{"compound": "HfRhP", "space_group": "P2₁/m", "method": "r²SCAN", "plasma energy ħω_p [eV]": 2.27, "Fermi-surface rms average of v_F [×10⁵ m/s]": 3.35, "interconnect figure of merit ρλ [×10⁻¹⁶ Ω m²]": 34.5, "ω_p,min [eV]": 1.64, "ħω_p (max) [eV]": 3.09, "resistivity–mean free path product along the best axis [×10⁻¹⁶ Ω m²]": 20.2}
{"compound": "Y₃Ag₄Ga₄", "space_group": "Immm", "method": "r²SCAN", "plasma energy ħω_p [eV]": 4.13, "Fermi-surface rms average of v_F [×10⁵ m/s]": 5.58, "interconnect figure of merit ρλ [×10⁻¹⁶ Ω m²]": 17.1, "ω_p,min [eV]": 2.62, "ħω_p (max) [eV]": 5.46, "resistivity–mean free path product along the best axis [×10⁻¹⁶ Ω m²]": 10.6}
{"compound": "α-Nb₂C", "space_group": "Pnma", "method": "r²SCAN", "plasma energy ħω_p [eV]": 2.24, "Fermi-surface rms average of v_F [×10⁵ m/s]": 3.67, "interconnect figure of merit ρλ [×10⁻¹⁶ Ω m²]": 39.4, "ω_p,min [eV]": 2.08, "ħω_p (max) [eV]": 2.51, "resistivity–mean free path product along the best axis [×10⁻¹⁶ Ω m²]": 32.0}
{"compound": "HoB12", "space_group": "Fm-3m", "method": "r²SCAN", "plasma energy ħω_p [eV]": 5.38, "Fermi-surface rms average of v_F [×10⁵ m/s]": 10.9, "interconnect figure of merit ρλ [×10⁻¹⁶ Ω m²]": 18.5}
{"compound": "ZrTiBi", "space_group": "I4/mmm", "method": "r²SCAN", "plasma energy ħω_p [eV]": 2.41, "Fermi-surface rms average of v_F [×10⁵ m/s]": 3.24, "interconnect figure of merit ρλ [×10⁻¹⁶ Ω m²]": 30.6, "ω_p,min [eV]": 1.62, "ħω_p (max) [eV]": 2.72, "resistivity–mean free path product along the best axis [×10⁻¹⁶ Ω m²]": 24.6}
{"compound": "Li₂CoCr₂O₆", "space_group": "C2/m", "method": "r2SCAN+U", "plasma energy ħω_p [eV]": 1.11, "Fermi-surface rms average of v_F [×10⁵ m/s]": 1.44, "interconnect figure of merit ρλ [×10⁻¹⁶ Ω m²]": 63.4, "ω_p,min [eV]": 0.42, "ħω_p (max) [eV]": 1.78, "resistivity–mean free path product along the best axis [×10⁻¹⁶ Ω m²]": 24.7}
{"compound": "HfZr₂Pd", "space_group": "P4/mmm", "method": "r²SCAN", "plasma energy ħω_p [eV]": 3.89, "Fermi-surface rms average of v_F [×10⁵ m/s]": 3.78, "interconnect figure of merit ρλ [×10⁻¹⁶ Ω m²]": 13.0, "ω_p,min [eV]": 3.66, "ħω_p (max) [eV]": 4.00, "resistivity–mean free path product along the best axis [×10⁻¹⁶ Ω m²]": 12.6}
{"compound": "Y₅MgIn₃", "space_group": "P6₃/mcm", "method": "r²SCAN", "plasma energy ħω_p [eV]": 1.87, "Fermi-surface rms average of v_F [×10⁵ m/s]": 2.60, "interconnect figure of merit ρλ [×10⁻¹⁶ Ω m²]": 40.4, "ω_p,min [eV]": 1.43, "ħω_p (max) [eV]": 2.53, "resistivity–mean free path product along the best axis [×10⁻¹⁶ Ω m²]": 23.6}